1. SrYO in C2/m, monoclinic, neutral oxygen monovacancy, O-rich: r2SCAN+rVV10 defect formation energy 6.78 eV
2. HgCd4Te5 in R3m, rhombohedral, neutral tellurium monovacancy, Te-rich: r2SCAN+rVV10 defect formation energy 1.65 eV
3. La3SbN2 in P-3m1, trigonal, neutral nitrogen monovacancy, N-rich: DFT (r2SCAN) defect formation energy 3.63 eV
4. Ruddlesden-Popper Sr3Fe2O6, neutral oxygen monovacancy, O-rich: DFT (r2SCAN) defect formation energy 4.38 eV
5. BiSbTe3 in R3m, rhombohedral, neutral antimony monovacancy, Sb-rich: r2SCAN+rVV10 defect formation energy 1.13 eV
6. HfTiN2 in P4/mmm, tetragonal, neutral nitrogen monovacancy, N-rich: DFT (r2SCAN) defect formation energy 3.10 eV
7. Na2WO4 in Fd-3m, cubic, neutral oxygen monovacancy, O-rich: DFT (r2SCAN) defect formation energy 5.43 eV
8. K2TeSe3 in P2_1/c, monoclinic, neutral selenium monovacancy, Se-rich: r2SCAN+rVV10 defect formation energy 0.88 eV
9. V3Fe4Ga in R-3m, neutral Fe vacancy, Fe-rich: DFT (r2SCAN) defect formation energy 1.13 eV
10. InAlTe2 in I4/mcm, tetragonal, neutral indium monovacancy, In-rich: DFT (r2SCAN) defect formation energy 0.34 eV
11. K2NaAlAs2 in Ibam, orthorhombic, neutral aluminum monovacancy, Al-rich: DFT (r2SCAN) defect formation energy 3.97 eV
12. AlSiTe in R-3m, rhombohedral, neutral tellurium monovacancy, Te-rich: r2SCAN+rVV10 defect formation energy 2.87 eV
13. Hf12TiN7 in R-3, rhombohedral, neutral nitrogen monovacancy, N-rich: DFT (r2SCAN) defect formation energy 3.60 eV
14. KAg2Te2 in I4/mmm, tetragonal, neutral silver monovacancy, Ag-rich: r2SCAN+rVV10 defect formation energy 0.59 eV
15. chalcopyrite CuInTe2, neutral tellurium monovacancy, Te-rich: hybrid DFT (HSE06) defect formation energy 2.20 eV
16. Ti2SnO6 in P4_2/mnm, tetragonal, neutral oxygen monovacancy, O-rich: DFT (r2SCAN) defect formation energy 4.12 eV
17. YCu2Te3 in C2/m, monoclinic, neutral copper monovacancy, Cu-rich: r2SCAN+rVV10 defect formation energy 0.39 eV
18. Sr2AsBr in R-3m, rhombohedral, neutral bromine monovacancy, Br-rich: r2SCANh defect formation energy 4.38 eV
19. TlTmS2 in R-3m, rhombohedral, neutral thallium monovacancy, Tl-rich: r2SCAN+rVV10 defect formation energy 1.11 eV
20. lead-tin yellow type I (Pb2SnO4) in P4_2/mbc, tetragonal, neutral oxygen monovacancy, O-rich: r2SCAN+rVV10 defect formation energy 4.02 eV
21. GaVO4 in Cmcm, orthorhombic, neutral vanadium monovacancy, V-rich: r2SCAN+U defect formation energy 11.31 eV
22. Gd3Y13O24 in P1, neutral Gd vacancy, Gd-rich: DFT (r2SCAN) defect formation energy 13.41 eV
23. K2Y4Cu4Se9 in C2/m, monoclinic, neutral selenium monovacancy, Se-rich: DFT (r2SCAN) defect formation energy 3.56 eV
24. YSb3Te6 in P2_1/m, monoclinic, neutral tellurium monovacancy, Te-rich: r2SCAN+rVV10 defect formation energy 1.16 eV
25. Hf15SnO32 in P1, triclinic, neutral oxygen monovacancy, O-rich: DFT (r2SCAN) defect formation energy 4.74 eV
26. In8Te12S3 in C2/c, neutral In vacancy, In-rich: r2SCAN+rVV10 defect formation energy 2.59 eV
27. Bi3TaO7 in C222_1, orthorhombic, neutral oxygen monovacancy, O-rich: DFT (r2SCAN) defect formation energy 3.49 eV
28. Mg2TeSe in R3m, rhombohedral, neutral magnesium monovacancy, Mg-rich: r2SCAN+rVV10 defect formation energy 4.19 eV
29. CuInOS in C2/m, neutral Cu vacancy, Cu-rich: DFT (r2SCAN) defect formation energy 0.01 eV
30. Zr4CN3 in C2/m, monoclinic, neutral nitrogen monovacancy, N-rich: DFT (r2SCAN) defect formation energy 3.43 eV
31. AlN, neutral aluminum monovacancy, Al-rich: DFT (r2SCAN) defect formation energy 9.56 eV
32. Zr2TiN3 in Immm, orthorhombic, neutral nitrogen monovacancy, N-rich: DFT (r2SCAN) defect formation energy 3.43 eV